DFT results

## Fe$_{2}$Ni$_{3}$Cu(110) in P4/mmm, 10.5 Å thick film
DFT-PBEsol results
E$_{surf}$: 2.58 J/m²

## La$_{2}$NiGa$_{6}$(110) in Fm-3m, 9.4 Å thick film
SOGGA results
remark: doubtful: it includes the strain energy of another functional's geometry
E$_{surf}$: 1.28 J/m²